DFT results

According to PET-OMat-S (machine-learned potential), neutral antisite Ge on the As sublattice in Ge3As4 (No. 215) (Ge-rich environment, 28 atoms per supercell) has a formation energy E_f of 0.49 eV.
At the r2SCAN level, GaAl5As6 (Pmm2) shows an E_f of -0.60 eV/atom.
At the PBE level, O replacing C in rock-salt hafnium monocarbide (substituted fraction x = 1/16) (remark: doubtful: the k-mesh, or the interpolation on it, may be too coarse) shows a density of electronic states g(E) within roughly 0.4 eV on either side of the Fermi level of 0.166 states/eV per atom.
According to PBE, HfZr2Si3N8 (P1) (remark: doubtful: it includes the strain energy of another functional's geometry) has a mixing energy relative to Zr3Si3N8 and Hf3Si3N8 in the R3 structure of -0.068 meV per atom.
According to PET-MAD-S 1.6+D3(BJ) (machine-learned potential), the Li3Zn2SbO6 (010) surface (No. 12) (4.5 Å thick film) has a surface energy of 1.41 J m⁻².
At the revPBE level, the Nb2WMo2 (100) surface (No. 12) (19.5 Å thick film) shows a density of electronic states g(E) within roughly 0.2 eV on either side of the Fermi level of 0.618 states/eV per atom.
At the LDA level, Cl replacing Se in a sheet of tantalum(IV) selenide (TaSe2) (x_Cl = 4.17%) shows a vacuum work function of 5.63 eV.
At the PET-MAD-S 1.6 (machine-learned potential) level, the (10-11) surface of PtTe (R-3m) (10.1 Å film) shows a surface energy of 0.80 J m⁻².
At the PBE level, the rock-salt manganese monoxide (110) surface (6.3 Å thick film) (remark: not the ground state) shows a magnetic moment per atom of 2.43 Bohr magnetons per atom.
At the r2SCAN+rVV10 level, a (101) slab of cobalt distannide (CoSn2) (No. 140) (6.1 Å thick film) shows a surface energy of 1.02 J m⁻².
At the PBEsol level, Cd3Se2S (No. 9) shows a m_e* of 0.07 mₑ.
At the r2SCAN level, the (001) surface of TaNO (C2/m) (6.4 Å film) shows a conduction band minimum below the vacuum level of 3.94 eV.
According to optB88-vdW, an ultrathin sheet of α-stannous oxide (4-layer) has an ionization potential (IP) of 4.40 eV. Measurements on SnO (P4/nmm) find an ionisation energy of 4.65 eV (film, p-type, measured in air, photoelectron spectroscopy in air).
At the PBE level, the (110) surface of Mg3ZnO4 (P4/mmm) (10.7 Å film) shows a conduction band minimum below the vacuum level of 2.51 eV.
According to PBE, the (11-20) surface of Ga2BAs3 (P3m1) (3.9 Å film) has a surface energy of 0.32 J m⁻².
At the PBEsol level, the zircon-type ZrSiO4 (110) surface (7.0 Å thick film) shows an ionization potential (IP) of 7.81 eV.
According to r2SCAN, Nb substituting for Ti in Hf2ZrTi2N5 (C2/m) (1 in 6) has a lattice constant a of 9.935 Å, a unit-cell parameter b of 4.448 Å, a c of 7.030 Å, an average of the 6 shortest interatomic distances from the doping site of 2.278 Å and a ΔV_atom/V_atom of 0.675 %.
At the PBE level, Y2ScAlO6 (No. 148) shows a Θ_D (elastic) of 578.5 K.
According to r2SCAN, an ultrathin sheet of sodium hexabromorhenate(IV) (Na2ReBr6) has an ionization potential (IP) of 6.82 eV.
At the PET-OMat-S (machine-learned potential) level, the neutral Li self-interstitial in ordered LiTa0.5Nb0.5O3 (No. 146) (40-atom host supercell, chemical potentials taken from the elemental phases) shows a formation energy E_f of -1.32 eV.
At the PBE+D3(BJ) level, an ultrathin sheet of ordered HfS0.5Se0.5Te (No. 6) (1 ML) shows an E_f of -1.04 eV/atom.
According to PBE, the clinoenstatite-type magnesium metagermanate (001) surface (10.3 Å thick film) has a surface energy of 1.15 J m⁻².
At the revPBE level, the C54 titanium disilicide (001) surface (4.3 Å thick film) shows a vacuum work function of 3.82 eV. Experiment gives TiSi2 (Fddd) a work function of 3.95 eV.
According to r2SCAN, ordered Cs2Zn0.5Hg0.5Cl4 (No. 6) (remark: doubtful) has a hole effective mass (harmonic mean over directions) of 1.294 mₑ.
According to PBE+D4, Zn2Ga3AlO8 (R-3m) has a computed largest eigenvalue gap in the neighborhood of the Fermi level of 2.850 eV and a computed energy separation between the highest filled and lowest empty states of 2.850 eV.
At the r2SCAN+rVV10 level, the MgRuN2 (11-20) surface (No. 160) (6.5 Å thick film) shows a computed VBM–CBM gap of 0.00 eV.
At the AM05 level, BiRuO3 (No. 161) (remark: doubtful) shows a density of electronic states g(E) within roughly 0.4 eV on either side of the Fermi level of 0.620 states/eV per atom.
At the PET-OMat-S (machine-learned potential) level, BaMg2Tl (Fm-3m) shows a cell volume per atom of 30.1 A^3/atom.
At the PBE level, the (100) surface of Ga5AsSb4 (I-4m2) (8.7 Å film) shows an ionization potential (IP) of 4.54 eV.
At the HSE06@PBE level, Nb substituting for Hf in monoclinic HfO2 (P21/c) (25% Nb) shows a computed largest eigenvalue gap in the neighborhood of the Fermi level of 3.609 eV, a computed energy separation between the highest filled and lowest empty states of 1.250 eV, a M_tot per cell of 1 μB and a largest single-site spin moment (m_max) of 0.677 μB. When undoped HfO2 (monoclinic, P21/c) is measured, the band gap is 5.8 eV.
At the PBEsol level, the (001) surface of BaNi2As2 (C2/m) (11.7 Å film) shows a vacuum work function of 4.21 eV.
According to PBE, ordered Ta0.5Nb0.5Ru (No. 123) has a lattice constant a of 3.060 Å, a c of 6.863 Å, a mass density of 12.30 g/cm^3, a ⟨d_NN⟩ of 2.725 Å and a minimum interatomic distance of 2.687 Å.